Computed values

According to rev-vdW-DF2, Ti2GaN (space group P6_3/mmc) has an electronic density of states near the Fermi level (within about 0.4 eV) of 0.444 states/eV per atom.
According to MACE-MPA-0 (machine-learned potential), ordered PbS0.75Se0.25 (space group P2_1/m) has a volume of 28.0 Å³/atom.
According to GGA-PBEsol, TaNi3Pd3Al (space group Fmm2) has a ΔHf of -0.49 eV atom⁻¹.
At the GAM level, neutral Ag_i in Ag5F3Br2 (space group C2/m) (30-atom simulation cell) shows a calculated HOMO-LUMO gap of 0.000 eV.
According to PBEsol+SOC, KNaPuCl6 (space group Cm) has a largest on-site spin moment of 3.837 μ_B and a largest magnitude of the atomic orbital moment μL of 2.926 μ_B.
At the GGA-PBEsol level, neutral Va_Zr in a sheet of Hf2ZrS4Se2 (36-atom simulation cell) shows a vacuum work function of 6.19 eV.
At the r²SCAN level, neutral Va_Ti (next to 3 Cu and 5 Ru) in Ti2Ta2Ru3Cu (space group R3m) (32-site supercell, all Δμ = 0 relative to the elemental phases) (remark: doubtful) shows an E_form of 2.18 eV.
According to SevenNet-0 (machine-learned potential), the (0001) face of Mg3V2O8 (magnesium orthovanadate) (space group R-3m) (t_film = 13.7 Å) has a surface energy of 1.50 J/m2.
At the GGA-PBEsol level, Cs2AlH3F2 (space group Amm2) shows a ΔHf of -1.46 eV atom⁻¹.
At the GGA-PBEsol level, the (11-20) surface of AlSnS2 (space group R-3m) (6.9 Å film) shows a vacuum work function of 5.44 eV.
At the HSE12+SOC level, MgYPt2 (space group P4/mmm) shows an electronic density of states near the Fermi level (within about 0.2 eV) of 0.189 states/eV per atom.
According to r²SCAN, Ag7Cu (110) (space group P4/mmm) (t_film = 8.1 Å) has a vacuum work function of 4.08 eV.
At the BEEF-vdW level, a neutral Sc vacancy (site 3 of 5) in Sc7AlN8 (space group P2/m) (32-atom cell, from the pure elements) (remark: doubtful: it includes the strain energy of another functional's geometry) shows an E_form of 9.15 eV.
According to HISS, Nb2Ru3In (110) (space group P4/mmm) (t_film = 4.5 Å) has a vacuum work function of 4.60 eV.
According to rigid-ion Morse (force field), ordered Mg0.75Zn0.25O (space group Pm) has an E_mix (ref. ZnO and MgO, both R3m) of -0.026 meV/atom.
At the PET-OMat-S (machine-learned potential) level, Hf3FeRh2 (101) (space group P4/mmm) (t_film = 11.9 Å) shows a surface energy of 1.97 J/m2.
According to r²SCAN, Sc_Y (12-fold site) in Y4CuIn (space group P2_1/m) (1 in every 16 substituted) has a lattice constant a of 5.265 Å, a b-axis length of 7.127 Å, a lattice parameter c of 8.645 Å, a mean distance between the dopant and its 12 nearest neighbours of 3.381 Å and a per-atom volume change ΔV/V0 of -1.199 %.
At the HSE level, FrAsH (space group C2/m) shows a calculated smallest direct gap of 1.270 eV and a direction-averaged hole mass mh (harmonic mean) of 0.616 m₀.
According to r²SCAN, Ba2CaMgN8 (space group C2) has a volume of 15.9 Å³/atom.
At the DD-RSH-CAM level, neutral O_i in K4ThO4 (space group C2/m) (27-atom simulation cell) shows a calculated HOMO-LUMO gap of 1.023 eV, a total spin magnetic moment of the cell of 2 μ_B and a largest on-site spin moment of 0.963 μ_B.
At the GGA-PBEsol level, Mo2V3Co (space group R-3m) shows a compression modulus of 242 GPa.
At the HSE level, ordered Ga0.8Al0.2Sb (100) (space group I-4) (t_film = 14.5 Å) shows an E_vac − E_CBM of 3.98 eV.
According to GGA-PBEsol, ordered Ni2Ge0.5Si0.5 (space group Pmn2_1) has an electronic density of states near the Fermi level (within about 0.4 eV) of 0.436 states/eV per atom.
According to GGA-PBEsol, K3ZnH5 (space group I4/mcm) has a me* of 0.62 m₀.